DFT results

compound & space group & method & B_0 [GPa] & experimental value \\
\hline
hcp Zn & P63/mmc, no. 194 & DFT (r2SCAN) & 80 & bulk modulus 58.84 GPa (298 K) \\
triclinic W2AgLaO8 & P-1, no. 2 & DFT (r2SCAN) & 80 & - \\
triclinic Cd(C4H3N2Cl)2(SCN)2 & P-1, no. 2 & r2SCAN+rVV10 & 13 & - \\
tetragonal Pd5Mg4Ca & P4/mmm, no. 123 & DFT (r2SCAN) & 92 & - \\
orthorhombic AlV11 & Immm, no. 71 & DFT (r2SCAN) & 142 & - \\
tetragonal Pt2ZrSr & P4/mmm, no. 123 & DFT (r2SCAN) & 96 & - \\
rhombohedral CuRh3La2 & R-3m, no. 166 & DFT (r2SCAN) & 129 & - \\
tetragonal In4Zn & I4/mmm, no. 139 & DFT (r2SCAN) & 45 & - \\